DFT results

V5Ir4Pt [P4/mmm] by r²SCAN => magnetization M 0.00 Bohr magnetons per atom
V4W5Cr [P4/mmm] by r²SCAN => formation energy -0.05 eV/atom
La2Rh3Ge5 [Ibam] by r²SCAN => shear modulus μ 54.6 GPa, Young modulus 143 GPa, lateral contraction ratio ν 0.31, ρ 8.36 g cm⁻³, B 125 GPa, universal anisotropy factor AU 0.36
Sn4Ca5 [Pnma, No. 62] by r²SCAN => formation energy -0.73 eV/atom
CdRb2CsH5 [I4/mcm, No. 140] by r²SCAN => formation energy -0.26 eV/atom
C4N5S3 [P-1, No. 2] by r²SCAN+rVV10 => K0 16 GPa
ZnGe2Br6 [C2/c, No. 15] by r²SCAN+rVV10 => mean atomic volume 29.9 Å³/atom
ordered LaCu2In0.5Al1.5 [P-4m2, No. 115] by r²SCAN => real part of the relative permittivity at 633 nm -0.70, ε2 at 633 nm 13
ordered Sc2Te0.5Se0.5 [P2_1/m, No. 11] by r²SCAN => main component Vzz of the EFG tensor at Te 7.39 ×10²¹ V/m², Te quadrupolar asymmetry parameter ηQ 0.94, main component Vzz of the EFG tensor at Se 7.40 ×10²¹ V/m², Se quadrupolar asymmetry parameter ηQ 0.72
SrScSn [Pnma] by r²SCAN => N(EF) including spin-orbit coupling 0.53 per eV per atom
Mn2Th2Si2C [C2/m, No. 12] by r²SCAN => mean Th Bader volume 22.0 Å^3, mean Mn Bader volume 12.9 Å^3, mean Si Bader volume 21.4 Å^3, mean C Bader volume 13.7 Å^3
Ga16Ni7Hf6 [Fm-3m, No. 225] by r²SCAN => unscreened intraband plasma energy 2.74 eV, lowest plasmon energy 16.82 eV, αs (opaque sample) 43 %, T_vis of a 10 nm film 18 %, ⟨ε2^inter⟩ (800–2500 nm) 34
InAu12Ag3 [P-6m2, No. 187] by r²SCAN => mean atomic volume 17.7 Å³/atom
Pd4AlSi [Pnma] by r²SCAN => unscreened intraband plasma energy 4.22 eV, minimum unscreened plasma energy over polarizations 3.57 eV, lowest plasmon energy 16.69 eV, LSPR quality factor −ε′/ε″ (λ = 633 nm) 0.02, αs (opaque sample) 42 %, T_vis of a 10 nm film 26 %
Au3In [I4/mmm] by r²SCAN => mean Au Bader volume 19.4 Å^3, mean In Bader volume 15.4 Å^3
Pd2Mg4Y [P4_2/mnm, No. 136] by r²SCAN => interband ε2 at 3 eV 6.8, interband ε2 at 5 eV 4.0
In3Tl2RbCl6 [C2/m, No. 12] by r²SCAN+rVV10 => mean Rb Bader volume 27.9 Å^3, mean Tl Bader volume 32.4 Å^3, mean In Bader volume 31.2 Å^3, mean Cl Bader volume 33.7 Å^3
Ir2Rh3Ca2B4 [Fmmm, No. 69] by r²SCAN => main component Vzz of the EFG tensor at Ca -2.99 ×10²¹ V/m², Ca quadrupolar asymmetry parameter ηQ 0.94, abs(CQ) for Ca 2.95 MHz, highest pure quadrupole resonance frequency of calcium 0.572 MHz, main component Vzz of the EFG tensor at B 1.02 ×10²¹ V/m², B quadrupolar asymmetry parameter ηQ 0.62
CoLi4Cl6 [Cc, No. 9] by r²SCAN+U => theoretical band gap 3.69 eV
Bi2Rb8Se [Immm, No. 71] by r²SCAN shifted to the HSE06 gap with spin–orbit coupling => a-axis refractive index at 589 nm 2.48, refractive index along the b axis at 589 nm 2.86, nc(589 nm) 2.63
K4(CO3)2·3H2O [C2/c, No. 15] by r²SCAN+rVV10 => energy separation between the two highest valence bands 0.00 eV
GaMnSe3 [C2/m, No. 12] by r²SCAN+rVV10 => E above hull 90 meV atom⁻¹, E_coh 3.57 eV/atom, ρ 5.01 g cm⁻³
Co3La [Pmmn, No. 59] by r²SCAN => formation energy -0.03 eV/atom
GaRh2Y [R-3m, No. 166] by r²SCAN => per-atom electron population of the occupied Ga(4p) states 2.1, Ga 4p-band center vs. EF (occupied states) -3.33 eV
P2Te [C2/m, No. 12] by r²SCAN+rVV10 => interband ε2 at 0.5 eV 20, interband ε2 at 0.75 eV 15, interband ε2 at 1 eV 12, interband ε2 at 1.25 eV 8.8, interband ε2 at 1.5 eV 8.5, interband ε2 at 2 eV 7.4
Al9MnCa [P6_3/mmc, No. 194] by r²SCAN => slope of ln(magnetic moment) vs. ln(volume) 2.61, B 73.9 GPa
Pt2MnHf [P4/mmm, No. 123] by r²SCAN => interband ε2 at 0.5 eV 14, interband ε2 at 0.75 eV 25, interband ε2 at 1 eV 31, interband ε2 at 1.25 eV 17, interband ε2 at 1.5 eV 15, interband ε2 at 2 eV 17
PbN2S2 [P2_12_12_1, No. 19] by r²SCAN+rVV10 => per-atom electron population of the occupied Pb(6s) states 1.9, lead 6s band centre (filled states only, valence band top at zero) -6.71 eV, per-atom electron population of the occupied Pb(6p) states 1.3, lead 6p band centre (filled states only, valence band top at zero) -3.13 eV, per-atom electron population of the occupied N(2p) states 3.7, nitrogen 2p band centre (filled states only, valence band top at zero) -3.86 eV
C32H22Cd2N6O14 [P-1, No. 2] by r²SCAN+rVV10 => per-atom electron population of the occupied N(2p) states 3.0, nitrogen 2p band centre (filled states only, valence band top at zero) -5.43 eV, per-atom electron population of the occupied H(1s) states 0.7, hydrogen 1s band centre (filled states only, valence band top at zero) -5.53 eV
AuPd6La [P4/mmm, No. 123] by r²SCAN => main component Vzz of the EFG tensor at La -0.82 ×10²¹ V/m², La quadrupolar asymmetry parameter ηQ 0.00, abs(CQ) for La 4.10 MHz, highest pure quadrupole resonance frequency of lanthanum 0.878 MHz
MgSr2 [P4/mmm, No. 123] by r²SCAN => Sr 4d projected DOS at the Fermi level (states/eV per Sr atom) 1.03
ScNaRb2At6 [Fm-3m, No. 225] by r²SCAN+rVV10 => E above hull 45 meV atom⁻¹, ρ 5.54 g cm⁻³, heat of formation with spin-orbit effects included -1.156 eV/atom